optB88-vdW//rev-vdW-DF2 gives NH2 on the (0001) face of ruthenium precovered by N,N′-dimethylacetamidinate at 3.1 per nm² (1.59 nm² cell, Me-amd: N,N'-dimethylacetamidinate) (remark: the same calculation in rev-vdW-DF2 missed its lab check on clean surfaces; the clean surface's cell may differ in width) a change in adsorbate binding energy from the clean surface (positive = weakened, negative = strengthened) of 0.26 eV.